formula & space group & case & method & remark & formation enthalpy [eV] \\
\hline
orthorhombic Ba5Pd2Bi & Fmmm & neutral palladium self-interstitial (Pd_i), 32-atom host supercell, chemical potentials taken from the elemental phases & vdW-DF3-opt2 & doubtful: it includes the strain energy of another functional's geometry & -0.04 \\
Pb6CdTe7 & I4/mmm & neutral Pb vacancy (site 3 of 3), 28-atom cell, from the pure elements & AM05 & doubtful: it includes the strain energy of another functional's geometry & 2.23 \\